Calculated properties

With r2SCAN+rVV10, we obtain for Ni2BaSi [R-3m] a V/N of 19.4 Å^3/atom.